[r2SCAN] Sr₂PtSnO₆ (strontium platinum tin oxide) (space group P2₁/c), at 600 K: median free path (heat carriers) = 8.9 nm, median speed (heat carriers) = 2.9 km/s, median lifetime (heat carriers) = 2.9 ps
[r2SCAN] FeGa₂S₄ (iron gallium sulfide) (space group I-42m), at 300 K: median free path (heat carriers) = 150 nm, median speed (heat carriers) = 2.7 km/s, median lifetime (heat carriers) = 49 ps
[r2SCAN] Y₆Al₂SiS₁₄ (space group P3), at 600 K: median free path (heat carriers) = 15 nm, median speed (heat carriers) = 3.0 km/s, median lifetime (heat carriers) = 4.9 ps
[r2SCAN+U] MgCoGaO4 (space group P4122), at 300 K: median free path (heat carriers) = 210 nm, median speed (heat carriers) = 4.4 km/s, median lifetime (heat carriers) = 45 ps
[r2SCAN+U] V₂SiO₄ (space group Fd-3m), at 600 K: median free path (heat carriers) = 38 nm, median speed (heat carriers) = 4.4 km/s, median lifetime (heat carriers) = 8.3 ps
[r2SCAN] AuSbO4 (space group Cc), at 600 K: median free path (heat carriers) = 20 nm, median speed (heat carriers) = 2.8 km/s, median lifetime (heat carriers) = 6.6 ps
[r2SCAN] Ba₃LaInO₆ (barium lanthanum indium oxide) (space group R-3c), at 300 K: median free path (heat carriers) = 20 nm, median speed (heat carriers) = 2.3 km/s, median lifetime (heat carriers) = 7.6 ps
[r2SCAN+rVV10] Li₂TeO₃ (space group C2/c), at 600 K: median free path (heat carriers) = 11 nm, median speed (heat carriers) = 2.3 km/s, median lifetime (heat carriers) = 4.9 ps
[r2SCAN] NaTm(SO₄)₂ (space group P2₁/m), at 300 K: median free path (heat carriers) = 11 nm, median speed (heat carriers) = 2.2 km/s, median lifetime (heat carriers) = 4.4 ps
[r2SCAN] LiTaTeO6 (space group R3), at 300 K: median free path (heat carriers) = 41 nm, median speed (heat carriers) = 4.0 km/s, median lifetime (heat carriers) = 10 ps
[r2SCAN+rVV10] SrHgGeSe₄ (space group Ama2), at 300 K: median free path (heat carriers) = 5.3 nm, median speed (heat carriers) = 1.3 km/s, median lifetime (heat carriers) = 4.7 ps
[r2SCAN+rVV10] ordered GeTe₀.₂₅Se₀.₇₅ (space group R3m), at 300 K: median free path (heat carriers) = 8.7 nm, median speed (heat carriers) = 1.7 km/s, median lifetime (heat carriers) = 5.4 ps
[r2SCAN+U] Ba₂FeUO₆ (barium iron uranium oxide) (space group Fm-3m), at 600 K: median free path (heat carriers) = 3.0 nm, median speed (heat carriers) = 2.9 km/s, median lifetime (heat carriers) = 1.9 ps
[r2SCAN+rVV10] Nb₂Te₃ (niobium telluride) (space group C2/m), at 600 K: median free path (heat carriers) = 11 nm, median speed (heat carriers) = 1.9 km/s, median lifetime (heat carriers) = 5.0 ps
[r2SCAN] ZrAs₂O₇ (space group C2/c), at 600 K: median free path (heat carriers) = 14 nm, median speed (heat carriers) = 2.7 km/s, median lifetime (heat carriers) = 4.6 ps
[r2SCAN+rVV10] Ba₆TeSe₅ (space group C2/m), at 600 K: median free path (heat carriers) = 16 nm, median speed (heat carriers) = 1.7 km/s, median lifetime (heat carriers) = 8.4 ps
[r2SCAN] Ca₃AlP₃ (calcium aluminum phosphide) (space group Cmce), at 300 K: median free path (heat carriers) = 36 nm, median speed (heat carriers) = 3.5 km/s, median lifetime (heat carriers) = 9.4 ps
[r2SCAN+U] α-CoSO₄, at 300 K: median free path (heat carriers) = 17 nm, median speed (heat carriers) = 3.1 km/s, median lifetime (heat carriers) = 5.0 ps
[r2SCAN] ordered Ba₀.₅Ca₀.₅Ga₂O₄ (space group Imm2), at 600 K: median free path (heat carriers) = 11 nm, median speed (heat carriers) = 2.6 km/s, median lifetime (heat carriers) = 3.9 ps
[r2SCAN] Ga2Al2GeO8 (space group C2/m), at 300 K: median free path (heat carriers) = 73 nm, median speed (heat carriers) = 4.2 km/s, median lifetime (heat carriers) = 13 ps
[r2SCAN] Zr₂FeNiSb₂ (zirconium iron nickel antimonide) (space group I-42d), at 300 K: median free path (heat carriers) = 44 nm, median speed (heat carriers) = 2.9 km/s, median lifetime (heat carriers) = 14 ps
[r2SCAN] monoclinic Gd₂W₃O₁₂, at 300 K: median free path (heat carriers) = 21 nm, median speed (heat carriers) = 2.0 km/s, median lifetime (heat carriers) = 8.9 ps
[r2SCAN] KPd₂F₅ (potassium palladium fluoride) (space group Pnma), at 300 K: median free path (heat carriers) = 4.2 nm, median speed (heat carriers) = 1.6 km/s, median lifetime (heat carriers) = 2.3 ps
[r2SCAN+rVV10] CdSb₂ (cadmium antimonide) (space group I4₁22), at 300 K: median free path (heat carriers) = 44 nm, median speed (heat carriers) = 1.5 km/s, median lifetime (heat carriers) = 23 ps